HSE06+rVV10 on r2SCAN+rVV10 geometries predicts that single Zr atom on suspended single-layer GaSe with one V_Se in the top face (remark: not checked against measurements; a trap on the path costs more to leave; from below, a trap on the path costs more to leave; assumes that the spin changes freely) has a barrier to pass through the sheet from where it lands (from above) of 2.18 eV and a barrier to pass through the sheet from where it lands (from below) of 0.18 eV.
DFT-PBEsol gives tetragonal (P42/nmc) ZrO2 with K on 6.25% of the cation sites and compensating vacancies on 4.69% of the O sites (stress-free, one quasi-random Zr30K2O61 cell) (remark: the same calculation in r2SCAN+rVV10 missed its lab check; a more distorted form of the stress-free polar phase is lower; the tetragonal cell is distorted, and is tetragonal only on average; nearer to cubic than to tetragonal) an energy relative to the polar Pca21 phase of -59.7 meV per formula unit.
LC-ωPBE-D3(BJ)/SMD//B3LYP-D4 predicts that HCl-induced splitting of AlCl2(H2O)-PH2 (AlP model cluster) at its Al–P bond under aqueous conditions (3 extra explicit H2O, [preassociated etchant] = 1 M, via initial coordination of the entering group to the metal) (remark: this method missed its lab check; the change with temperature is unreliable; the metal has fewer neighbors than in many solids, so may react far more easily than its film; the metal may hold too few waters; ωB97M-V's barriers on metals are below measured ones) has a log10 of the Eyring rate per bond in s⁻¹ (80 °C, 1 mol/L of preassociated etchant) of 4.9.
a mean-field microkinetic model on r2SCAN+rVV10//rev-vdW-DF2 (worse than guessing on published processes) predicts that thermal ALD of Ir on Ir(111) from Ir(CH2CHCH2)(CO)3, then O2, then NH3 (doses: 10 Pa for 2 s then 100 Pa for 10 s then 100 Pa for 10 s, with 5 s purges) (remark: this model missed its lab check; the model has no sink for the precursor's carbon, so any that stays limits growth; no sign that the precursor is stable; near this end, growth that counts as self-limited may still rise with the dose) has a highest temperature of the ALD window (scanned from 50 to 400 °C) of 300 °C.
DFT-r2SCAN predicts that Ag on Zn's site next to S on O's site in wurtzite ZnO (space group P63mc) (in its lowest form at each charge) (remark: not checked against measurements) has a lowest principal value of the elastic dipole (positive if it expands the crystal) (charge +3, Fermi level at the valence band top) of 21.9 eV, a middle principal value of the elastic dipole (positive if it expands the crystal) (charge +3, Fermi level at the valence band top) of 27.6 eV and a highest principal value of the elastic dipole (positive if it expands the crystal) (charge +3, Fermi level at the valence band top) of 31.7 eV.
DFT-r2SCAN predicts that interfacial Ti at coincident W(001)/TiN(001) (solute coverage 1 atom per 0.80 nm², 8:9 coincidence cell, 45° rotation, TiN strained -0.2% and -0.2%) (remark: not checked against measurements; an idealized interface, with no sites tried inside the TiN) has a segregation energy from a substitutional site in bulk W (negative if bound) (most stable site) of -0.34 eV.
r2SCAN-D4/SMD//B3LYP-D4 predicts that NH4⁺-assisted Si–O cleavage by aqueous HF2⁻ in the Si(OSiH3)(OH)F-OSiH3 model of SiO2 (3 more waters included explicitly, 1 mol dm⁻³ etchant with its components already associated, proceeds associatively) (remark: this method missed its lab check) has a Gibbs energy barrier at 25 °C (largest rise from the reactants or any minimum reached first) of 35.6 kJ/mol and a log10 of the Eyring rate per bond in s⁻¹ (25 °C, 1 mol/L of preassociated etchant) of 6.6.
r2SCAN+rVV10 predicts that Cu_2/Si(100)-(2×1) with each dimer capped by one NH2 and one H, all NH2 groups lying along one side of the row (most stable isomer not lying flat on the surface) (remark: may include a change of the surface itself; an atom lies within the surface; the heaped form may be barely stable, or a saddle) has a shortest Cu-Cu distance within the cluster of 3.27 Å, a shortest distance to a surface Si atom of 2.36 Å, a net Bader charge on the cluster of -0.01 e and an adhesion energy against the free cluster frozen in this shape (positive if bound) of 3.85 eV.
DFT-r2SCAN predicts that polar orthorhombic (Pca21) Hf0.5Zr0.5O2 with Sr on 3.12% of the cation sites and compensating vacancies on 1.56% of the O sites ((001) film at 0% biaxial strain, one quasi-random Zr16Hf15SrO63 cell, uniform polarization reversal with the polar and spacer layers swapping roles) (remark: not checked against measurements) has an energy of the reversed state relative to the start, with the dopants left in place of 18.6 meV per formula unit and a spontaneous polarization (half the charge switched along c) of 47.2 μC/cm².
harmonic transition-state theory on optB88-vdW//rev-vdW-DF2 predicts that the reaction AlH(CH3)2* → Al(CH3)2* + H* on Al-terminated γ-TiAl(110) precovered with 7.3 Br per nm² (1.37 nm² cell) (remark: the same calculation in rev-vdW-DF2 missed its lab check on clean surfaces' barriers; the surface itself rearranges; the layer has a lower arrangement that the search missed; the barrier may be too high, as the path starts above the reactants' lowest state; the saddle has no imaginary mode on a rigid slab; may include a further rebuilding of the surface) has a log10 of the forward rate constant in s⁻¹ (200 °C) of 0.5, a log10 of the forward rate constant in s⁻¹ (300 °C) of 2.6 and a log10 of the forward rate constant in s⁻¹ (400 °C) of 4.0.
binary-encounter-Bethe (BEB) theory on G0W0 levels//ωB97X-D3(BJ) gives gaseous Ir(hfac)(C2H4) (name: (ethylene)(hexafluoroacetylacetonato)iridium) (remark: not checked against measurements) a total electron-impact ionization cross section at 8 eV of 0.0317 Å², a total electron-impact ionization cross section at 10 eV of 0.884 Å², a total electron-impact ionization cross section at 12 eV of 2.22 Å², a total electron-impact ionization cross section at 15 eV of 4.55 Å², a total electron-impact ionization cross section at 20 eV of 9.69 Å² and a total electron-impact ionization cross section at 30 eV of 18.8 Å².
LAK on r2SCAN geometries predicts that a Zn atom (bonded to 4 O and 1 H; to 3 O without the defect; 2.07 Å from the defect) at an O vacancy holding one H (charge +1; as H on metal; the missing O was bonded to 2 Ga and 1 Zn; nearest metals Ga at 2.1 Å, Zn at 2.4 Å, Ga at 2.5 Å, Ga at 2.6 Å and Zn at 3.2 Å) in a-Ga-Zn-O (cation ratio Ga:Zn = 2:1) (remark: such values missed their lab check; a learned potential made the glass) has a quadrupole coupling C_Q of ⁶⁷Zn of 37.8 MHz.